formula & space group & theory & remark & result \\
\hline
Cmcm La3TaO7(100) on P63mc GaN(11-20) & - & r2SCAN+rVV10 with HSE06 band edges & - & valence band offset E$_{v}$(La$_{3}$TaO$_{7}$) − E$_{v}$(GaN) -0.416 eV; conduction band offset E$_{c}$(La$_{3}$TaO$_{7}$) − E$_{c}$(GaN) 1.31 eV \\
I4/mcm CoSn2(110) on Pnma MoO3(100) & - & r2SCAN+rVV10 & - & closest atomic contact across the interface 1.89 angstrom; interface dipole (ID) -2.15 eV \\
SnS$_{2}$/MoO$_{3}$ van der Waals heterostructure & - & HSE06 with r2SCAN's spin-orbit shift & - & calculated band gap E$_{g}$ of MoO$_{3}$ 3.04 eV; calculated band gap E$_{g}$ of SnS$_{2}$ 2.46 eV \\
BaBiO$_{3}$ (111)/MgH$_{2}$ (100) heterojunction & - & r2SCAN+rVV10 with HSE06 band edges & - & valence band offset E$_{v}$(BaBiO$_{3}$) − E$_{v}$(MgH$_{2}$) 1.66 eV; conduction band offset E$_{c}$(BaBiO$_{3}$) − E$_{c}$(MgH$_{2}$) -2.63 eV \\
amorphous HfO$_{2}$–Au$_{3}$Hf interface & - & r2SCAN with HSE06 band edges & a learned potential made the glass; doubtful & hole injection barrier 4.01 eV \\
Zn4Sb2O9 & P-3c1 & G0W0 with spin-orbit coupling & - & calculated band gap 3.44 eV \\
Mg$_{x}$Zn$_{1-x}$O (x = 0.125)/Cd$_{x}$Zn$_{1-x}$O (x = 0.25) interface grown on Mg$_{0.1875}$Zn$_{0.8125}$O(0001) & - & HSE06 + SOC & - & conduction band offset E$_{c}$(Cd$_{0.25}$Zn$_{0.75}$O) − E$_{c}$(Mg$_{0.125}$Zn$_{0.875}$O) -0.720 eV; calculated band gap E$_{g}$ of Mg$_{0.125}$Zn$_{0.875}$O 2.74 eV; calculated band gap E$_{g}$ of Cd$_{0.25}$Zn$_{0.75}$O 1.86 eV \\
ZrC on CdSe(0001) & - & r2SCAN & - & areal energy density of the interface -0.570 J m-2 \\
ZrIn$_{2}$ & I4$_{1}$/amd, tetragonal & r2SCAN & - & V/N 22.1 A^3/atom \\
RuAs$_{2}$ (010)/AgInS$_{2}$ (103) interface & - & r2SCAN+rVV10 & - & work of separation (WoS) 0.978 J m-2; closest atomic contact across the interface 2.18 angstrom; interface dipole (ID) -1.29 eV \\
RbF (100)/Ba$_{2}$MgWO$_{6}$ (100) heterojunction & - & r2SCAN+rVV10 with HSE06 band edges & - & valence band offset E$_{v}$(RbF) − E$_{v}$(Ba$_{2}$MgWO$_{6}$) -2.35 eV; conduction band offset E$_{c}$(RbF) − E$_{c}$(Ba$_{2}$MgWO$_{6}$) 1.10 eV \\
BaCuAlSi$_{2}$S$_{7}$ & P3$_{1}$, trigonal & r2SCAN & - & shear modulus 17 GPa; tensile modulus 44 GPa \\
KZnF$_{3}$ (110)/LaGaO$_{3}$ (100) interface & - & r2SCAN+rVV10 & - & work of separation (WoS) 2.15 J m-2; closest atomic contact across the interface 1.94 angstrom; interface dipole (ID) 0.349 eV \\
SrO (100) with an Al (100) overlayer & - & r2SCAN+rVV10 with HSE06 band edges & this method failed a lab check: a barrier's change between two metals on one substrate & electron injection barrier 1.50 eV; hole injection barrier 3.27 eV \\
LaScO$_{3}$/SrSnO$_{3}$ interface grown on PbHfO$_{3}$(001) & - & a dielectric-dependent hybrid + SOC & - & valence band offset E$_{v}$(LaScO$_{3}$) − E$_{v}$(SrSnO$_{3}$) 0.548 eV; calculated band gap E$_{g}$ of LaScO$_{3}$ 6.09 eV; calculated band gap E$_{g}$ of SrSnO$_{3}$ 4.01 eV \\
NaBr (110)/RbO (001) interface & - & r2SCAN+rVV10 & - & work of separation (WoS) 0.206 J m-2; closest atomic contact across the interface 3.66 angstrom; interface dipole (ID) 0.702 eV \\